With r²SCAN+rVV10, we obtain for KSbTe2 (space group R-3m) a bulk modulus of 31 GPa. With r²SCAN+rVV10, we obtain for NaLiTlMgSbSe4 (space group P63mc) a volume of 25.0 Å³/atom. With r2SCAN, we obtain for the (100) surface of BeSnAsP (space group Cc) (remark: may be polar) a surface energy of 0.93 J/m2. Calculations on Li5Zn2GaN4 (space group I-4) with r2SCAN yield an energy of formation of -0.51 eV/atom. With r2SCAN, we obtain for the (0001) surface of delta-Ni2Al3 (no spin) a work function of 4.39 eV. Calculations on the (0001) surface of V3GaC2 (space group P63/mmc) with r2SCAN yield a surface energy of 2.40 J/m2. Calculations on K3PO4 (space group P213) with r2SCAN yield a mean surface energy of the equilibrium shape of 0.40 J/m², a flatness of the equilibrium shape of 1, an elongation of the equilibrium shape of 1 and a formation energy of a 5 nm particle of -2.322 eV per atom. Calculations on the (110) surface of cubic BAs (space group F-43m) with r²SCAN+rVV10 yield an ionization energy of 5.30 eV. Calculations on TmTi30C31 (space group R-3) with r2SCAN yield a bulk modulus of 257 GPa. With r2SCAN, we obtain for the (110) surface of KNi2P4 (space group I4/mmm) (no spin) a surface energy of 0.59 J/m2. Calculations on Y6Ir2O (space group P21/c) with r2SCAN yield a density of 7.31 g/cm³, an energy above competing phases of 28 meV/atom, a cohesive energy of 5.87 eV/atom and a states at Fermi level of 0.76 per eV per atom. Calculations on the (103) surface of BaFe2As2 (space group I4/mmm) with r2SCAN yield a surface energy of 0.70 J/m2. Calculations on CsLa2SbTe2 (space group P-3m1) with r²SCAN+rVV10 yield a net moment of 0.00 μB/atom. With r2SCAN, we obtain for WRe3Fe4P4 (space group Pmc21) an energy of formation of -0.27 eV/atom. Calculations on the (11-20) surface of Hf5Sb4 (space group P63/mcm) with r2SCAN yield a surface energy of 0.89 J/m2. Calculations on LaTa10C9 (space group P4mm) with a learned potential, on a structure that the potential relaxed and DFT didn't yield a volume by a learned potential, on a structure that it relaxed and DFT didn't of 13.87 Å³ per atom, a formation energy by a learned potential, on a structure that it relaxed and DFT didn't of -0.535 eV per atom and an energy above rivals by a learned potential, on a structure that it relaxed and DFT didn't of 174 meV per atom. Calculations on pyrochlore Lu2Ge2O7 (space group Fd-3m) (ion: H, by: interstitial, directions: 3) with a search for hops corrected in HSE06 (with a learned potential, which alone relaxed some or all structures) yield a migration barrier for interstitial H in all three directions, by HSE06 of 0.69 eV. Calculations on Al2Nb6O11 (space group P-3m1) with r2SCAN yield an energy of formation of -2.73 eV/atom. With revTPSS, we obtain for TaW2Pt (space group P4/nmm) a net moment of 0.00 μB/atom. With r2SCAN, we obtain for K2TeO4 (space group Pbcn) an energy of formation of -1.56 eV/atom. With RPBE, we obtain for the (001) surface of MgV10Cu7 (space group C2/m) (remark: on (001), C next to Cu, O to Cu and Mg) a barrier to splitting gaseous CO2 in RPBE of 0.63 eV, a barrier to splitting adsorbed CO2 in RPBE of 0.88 eV, a transition-state energy for splitting CO2 in RPBE of 0.63 eV and an energy of CO2's fragments side by side in RPBE of 0.25 eV. With r2SCAN, we obtain for MgRu4Ga11 (space group P2/m) a bulk modulus of 116 GPa. Calculations on the (111) surface of Zn19Sn(CN2)20 (space group P1) with r2SCAN yield a surface energy of 0.38 J/m2. Calculations on Y2Hf2O7 (space group Ama2) with HSE06 (remark: without LO-TO splitting) yield a top optical phonon of 822 cm-1. With r2SCAN, we obtain for Ag11V12O36 (space group C2) a density of 4.60 g/cm³, an energy above competing phases of 16 meV/atom, a cohesive energy of 5.08 eV/atom and a states at Fermi level of 0.21 per eV per atom. With r2SCAN, we obtain for the (0001) surface of Ca2Ta3N6 (space group P63/mcm) a surface energy of 1.81 J/m2. Calculations on the (0001) surface of Li4MgCdAs2Te (space group P3m1) with r²SCAN+rVV10 yield a surface energy of 0.38 J/m2. Calculations on Mg3BiN (space group P63/mmc) with r2SCAN yield a volume of 17.7 Å³/atom. Calculations on GeH2TeO6 (space group P1) with HSE06 yield a calculated band gap of 4.28 eV. Calculations on Pd9As8 (space group Fm-3m) with r²SCAN+rVV10 yield an energy of formation of -0.25 eV/atom. Calculations on Al12Si (space group Im-3) with r2SCAN yield a shear modulus of 31 GPa and a Young's modulus of 82 GPa. With HSE06, we obtain for Ca2Gd4Al7Si3O23N (space group C2) a calculated least direct gap of 4.41 eV.